At the r2SCAN level, NbV2W (No. 123) shows a magnitude of the V quadrupole coupling constant of 0.725 MHz, a highest V NQR frequency of 0.155 MHz, a Vzz at the W nucleus of 1.31 ×10²¹ V/m² and a W quadrupolar asymmetry parameter ηQ of 0.00.
According to r2SCAN, Ba5(BO3)3Cl (No. 20) has a shear modulus of 23.7 GPa, a Young's modulus of 63.7 GPa, a Poisson ratio of 0.34, a mass density of 4.82 g cm⁻³, a modulus of hydrostatic compression of 67.0 GPa and a universal anisotropy of 0.29.
According to r2SCAN, ErCoC2 (No. 38) has a mean atoms-in-molecules (AIM) charge on Er of 1.82 e, a mean atoms-in-molecules (AIM) charge on Co of 0.13 e and a mean atoms-in-molecules (AIM) charge on C of -0.97 e.
According to r2SCAN+rVV10, C13H22B2N2Zn (No. 2) has an electron DOS mass mde of 3.1 m0, a Nc at 300 K of 1.4e+20 cm^-3, a splitting between the lowest and second-lowest conduction bands of 0.03 eV, a hole effective mass of 7.7 m0, a m*_DOS,h of 7.1 m0 and a valence-band effective DOS at 300 K of 4.7e+20 cm^-3.
According to r2SCAN+rVV10, GeTe2 (Ibam) has an occupied Te 5p band centre relative to EF of -2.14 eV.
According to r2SCAN, SrRuPdGe2 (No. 119) has a plasma energy ħω_p of 3.88 eV, an rms electron group velocity at EF of 6.19 ×10⁵ m/s, a product of resistivity and mean free path of 20.8 ×10⁻¹⁶ Ω m², a minimum unscreened plasma frequency of 3.52 eV, a maximum Drude plasma frequency of 4.50 eV and a resistivity–mean free path product along the best axis of 17.4 ×10⁻¹⁶ Ω m².
At the r2SCAN level, SrAg2Ga3 (No. 63) shows a V/N of 20.9 Å³/atom.
At the r2SCAN level, Nb3VC2As2 (No. 156) shows an interband contribution to ε2 at 0.5 eV of 27, an interband contribution to ε2 at 0.75 eV of 40, an interband contribution to ε2 at 1 eV of 44, an interband contribution to ε2 at 1.25 eV of 33, an interband contribution to ε2 at 1.5 eV of 27 and an interband contribution to ε2 at 2 eV of 23.
According to r2SCAN+rVV10, La6P3TeS2 (No. 12) has a bulk modulus of 76 GPa.
According to r2SCAN, vlodavetsite (Ca2Al(SO4)2ClF2·4H2O) has a hole effective mass mh* in the (001) plane of 20 m0.
According to r2SCAN+U, Sr3NiGe2O8 (No. 164) has a net magnetization of 0.00 μB/atom.
At the r2SCAN level, V6RhGe (No. 200) shows a V 3d orbital occupancy per atom of 4.0, an occupied V 3d band centre relative to EF of -1.80 eV, a Rh 4d orbital occupancy per atom of 8.1, an occupied Rh 4d band centre relative to EF of -3.82 eV, a Ge 4s orbital occupancy per atom of 1.4 and an occupied Ge 4s band centre relative to EF of -9.94 eV.
According to r2SCAN+U, Ni3AlO6 (P-3m1) has a μ_0M_s of 0.35 T and a spin polarization at the Fermi level of 100 %.
According to r2SCAN+rVV10, CsK2Ca2Cl7 (No. 139) has an electron DOS mass mde of 0.47 m0, a Nc at 300 K of 8e+18 cm^-3, a splitting between the lowest and second-lowest conduction bands of 0.14 eV, a hole effective mass of 5.8 m0, a m*_DOS,h of 6.2 m0 and a valence-band effective DOS at 300 K of 3.8e+20 cm^-3.
At the r2SCAN+rVV10 level, Sc2ZrTe4 (No. 12) shows a C44 of 28.4 GPa, a C55 of 23.6 GPa, a C66 of 46.0 GPa, a C15 of -4.0 GPa, a C25 of 3.3 GPa and a C35 of 6.9 GPa.
According to r2SCAN, Ti3PdC2 (No. 194) has a ρλ product along the least favorable axis of 13.4 ×10⁻¹⁶ Ω m².
According to r2SCAN, α-SrGe(PO4)2 has a C11 of 105 GPa, a C12 of 56.8 GPa, a C13 of 28.5 GPa, a C22 of 265 GPa, a C23 of 82.0 GPa and a C33 of 172 GPa.
According to r2SCAN, GeB2O5 (P1) has a r2SCAN gap without SOC of 5.49 eV.
At the r2SCAN+rVV10 level, CuAsBr (No. 166) shows a plasma energy ħω_p of 0.43 eV, an rms electron group velocity at EF of 2.28 ×10⁵ m/s, a product of resistivity and mean free path of 700 ×10⁻¹⁶ Ω m², a minimum unscreened plasma frequency of 0.38 eV, a maximum Drude plasma frequency of 0.46 eV and a resistivity–mean free path product along the best axis of 674 ×10⁻¹⁶ Ω m².
At the r2SCAN+rVV10 level, Cs4RbK3H8 (No. 166) shows a valence-band separation Ev1 − Ev2 of 0.00 eV.
At the r2SCAN level, Hf4ZnAlC2 (No. 187) shows an unscreened plasma energy of the conduction electrons of 4.16 eV, a lowest of the three principal unscreened plasma energies of 1.88 eV, an energy of the lowest plasmon mode of 17.44 eV, a quasi-static Q_LSPR (−ε1/ε2) at 633 nm of 0.05, an opaque-surface solar absorptance α_sol of 47 % and a visible transmittance T_vis at a film thickness of 10 nm of 40 %.
According to HSE06, ordered CdTe0.75Se0.25 (No. 25) has a calculated smallest valence-to-conduction band separation at the same k-point of 1.39 eV, a calculated band gap with SOC of 1.15 eV and a calculated minimum direct band gap with spin-orbit coupling of 1.15 eV.
According to r2SCAN, Cu2O2F (I4/mmm) has a plasma energy ħω_p of 1.88 eV, an rms electron group velocity at EF of 2.37 ×10⁵ m/s, a product of resistivity and mean free path of 35.1 ×10⁻¹⁶ Ω m², a minimum unscreened plasma frequency of 1.71 eV, a maximum Drude plasma frequency of 1.95 eV and a resistivity–mean free path product along the best axis of 33.7 ×10⁻¹⁶ Ω m².
At the HSE06 level, Ba8P5I (No. 82) shows a calculated band-gap energy of 1.77 eV.
At the r2SCAN level, MgHf2Zr (No. 123) shows a ρλ product along the least favorable axis of 21.6 ×10⁻¹⁶ Ω m².
According to r2SCAN+rVV10, ScTiTe4 (No. 10) has a reflectance at 450 nm of 30 %, a reflectance at 550 nm of 37 %, a reflectance at 633 nm of 42 % and a reflectance at 650 nm of 43 %.
According to r2SCAN, LaCoAl11 (No. 12) has a nearest-neighbour Co–Al distance of 2.54 angstrom, a distance between nearest aluminum atoms of 2.57 angstrom and a nearest-neighbour La–Al distance of 3.28 angstrom.
At the r2SCAN level, Nb2O3 (No. 15) shows a C44 of 160 GPa, a C55 of 133 GPa, a C66 of 109 GPa, a C15 of 34.2 GPa, a C25 of 12.6 GPa and a C35 of 3.1 GPa.
According to HSE06, BaLaFe2O6 (P4/mmm) has a magnitude of the largest Fe magnetic moment within atomic spheres of 3.79 μB and a magnitude of the largest O magnetic moment within atomic spheres of 0.12 μB.
According to r2SCAN, BaZnSnF6 (No. 143) has a C11 of 89.2 GPa, a C12 of 44.1 GPa, a C13 of 33.3 GPa, a C33 of 57.8 GPa, a C44 of 25.4 GPa and a C14 of 0.1 GPa.
According to r2SCAN, Ca2Ni2Ga (No. 71) has an enthalpy of formation of -0.33 eV/atom.
At the r2SCAN+rVV10 level, Cd3In2Cl8 (No. 12) shows a Cl 3p-band center vs. VBM (occupied states) of -2.68 eV.